First-principles data

OsCuBa2O6 in #139 by DFT-r2SCAN → rms displacement of Ba along c at 298 K 0.093 Å, r.m.s. amplitude of thermal vibration of Ba transverse to the c-axis at T = 298 K 0.085 Å, rms displacement of Cu along c at 298 K 0.109 Å, r.m.s. amplitude of thermal vibration of Cu transverse to the c-axis at T = 298 K 0.072 Å, rms displacement of Os along c at 298 K 0.068 Å, r.m.s. amplitude of thermal vibration of Os transverse to the c-axis at T = 298 K 0.066 Å
PbRb3Cl5 in #62 by r²SCAN+rVV10 → RMS atomic displacement (Rb, a axis, 298 K) 0.167 Å, square root of the b-axis mean-square displacement of Rb at 298 K 0.145 Å, rms displacement of Rb along c at 298 K 0.169 Å, RMS atomic displacement (Pb, a axis, 298 K) 0.142 Å, square root of the b-axis mean-square displacement of Pb at 298 K 0.139 Å, rms displacement of Pb along c at 298 K 0.133 Å